First-principles data

At the r2SCAN+rVV10//rev-vdW-DF2 level, D019 trititanium aluminide (remark: only collinear orders in a small cell were searched) shows a M_tot per f.u. of 0.00 μ_B and a maximum local moment m_max of 0.24 μ_B.
At the rev-vdW-DF2 level, nickel trifluoride (NiF3) (R-3, rhombohedral) (remark: open d shells are described poorly without a U; only collinear orders in a small cell were searched) shows a M_tot per f.u. of 1 μ_B and a maximum local moment m_max of 1.36 μ_B.